First-principles data

Q: What does DFT-LDA give for ordered CdS0.25Se0.25Te0.5 (space group R3m) (ε_biax = +0.5% in the (0001) plane)?
A: The total energy per atom referenced to zero strain is 0.382 meV per atom and the mean biaxial stress (tension positive) is 0.416 GPa.

Q: What does MACE-MPA-0+D3(BJ) (machine-learned potential) give for HfPt3S8 (space group P-3m1) (ε_biax = +1.5% in the (0001) plane)?
A: The total energy per atom referenced to zero strain is 5.285 meV per atom and the mean biaxial stress (tension positive) is 2.945 GPa.